V_O-2H complex in a-InZnO with In:Zn = 5:1, per-site values, averaged by HSE (remark: a learned potential made the glass; not checked against measurements) → ΔE_fill per H from H2 gas, empty vacancy q = +2, filled vacancy q = 0, E_F at CBM (negative = energetically favourable) 0.68 eV, ΔE_fill per H from H2 gas, empty vacancy q = 0, filled vacancy q = 0, E_F at CBM (negative = energetically favourable) 0.06 eV
one H atom captured in an O vacancy in a-InGaZnO_x (In:Ga:Zn = 10:1:1), per-site values, averaged by HISS (remark: a learned potential made the glass; not checked against measurements) → ΔE_fill per H from H2 gas, empty vacancy q = 0, filled vacancy q = +1, E_F at CBM (negative = energetically favourable) -0.46 eV, ΔE_fill per H from H2 gas, empty vacancy q = +2, filled vacancy q = +1, E_F at CBM (negative = energetically favourable) -0.51 eV
V_O-2H complex in a-GaZnO with Ga:Zn = 1:1, per-site values, averaged by DD-PBE0 (remark: a learned potential made the glass; not checked against measurements) → ΔE_fill per H from H2 gas, empty vacancy q = 0, filled vacancy q = 0, E_F at CBM (negative = energetically favourable) 0.07 eV, ΔE_fill per H from H2 gas, empty vacancy q = +2, filled vacancy q = 0, E_F at CBM (negative = energetically favourable) -1.08 eV
doubly H-occupied O vacancy in amorphous indium gallium zinc oxide (In:Ga:Zn = 2:1:1), per-site values, averaged by HSE06 (relaxed in HSE06) (remark: a learned potential made the glass; not checked against measurements) → ΔE_fill per H from H2 gas, empty vacancy q = 0, filled vacancy q = 0, E_F at CBM (negative = energetically favourable) 0.24 eV, ΔE_fill per H from H2 gas, empty vacancy q = +2, filled vacancy q = 0, E_F at CBM (negative = energetically favourable) 0.13 eV
doubly H-occupied O vacancy in amorphous indium gallium zinc oxide (In:Ga:Zn = 1:4:1), per-site values, averaged by r²SCAN (remark: a learned potential made the glass; not checked against measurements) → ΔE_fill per H from H2 gas, empty vacancy q = 0, filled vacancy q = 0, E_F at CBM (negative = energetically favourable) 0.13 eV, ΔE_fill per H from H2 gas, empty vacancy q = +2, filled vacancy q = 0, E_F at CBM (negative = energetically favourable) 0.09 eV
single H substituting for one O in amorphous In–Ga oxide of composition In:Ga = 1:1, per-site values, averaged by HISS (remark: a learned potential made the glass; not checked against measurements) → ΔE_fill per H from H2 gas, empty vacancy q = 0, filled vacancy q = +1, E_F at CBM (negative = energetically favourable) -0.12 eV, ΔE_fill per H from H2 gas, empty vacancy q = +2, filled vacancy q = +1, E_F at CBM (negative = energetically favourable) -0.79 eV
two H at a single O vacancy site in InGaZnO4 in the amorphous phase, per-site values, averaged by r²SCAN (remark: a learned potential made the glass; not checked against measurements) → ΔE_fill per H from H2 gas, empty vacancy q = 0, filled vacancy q = 0, E_F at CBM (negative = energetically favourable) 0.14 eV, ΔE_fill per H from H2 gas, empty vacancy q = +2, filled vacancy q = 0, E_F at CBM (negative = energetically favourable) 0.24 eV
doubly H-occupied O vacancy in amorphous indium gallium zinc oxide (In:Ga:Zn = 4:1:1), per-site values, averaged by r²SCAN (remark: a learned potential made the glass; not checked against measurements) → ΔE_fill per H from H2 gas, empty vacancy q = +2, filled vacancy q = 0, E_F at CBM (negative = energetically favourable) 0.77 eV
one H atom captured in an O vacancy in a-InGaZnO_x (In:Ga:Zn = 3:2:1), per-site values, averaged by DD-PBE0 (remark: a learned potential made the glass; not checked against measurements) → ΔE_fill per H from H2 gas, empty vacancy q = 0, filled vacancy q = +1, E_F at CBM (negative = energetically favourable) -0.13 eV, ΔE_fill per H from H2 gas, empty vacancy q = +2, filled vacancy q = +1, E_F at CBM (negative = energetically favourable) -0.64 eV